Crystal  Space group  Functional  Remark  ω_max(Γ) [1/cm]
Cu3Ga3SiSe8  P-4  r2SCAN meta-GGA  without LO-TO splitting  417
MnRh2S4  Fd-3m  r2SCAN meta-GGA  without LO-TO splitting  375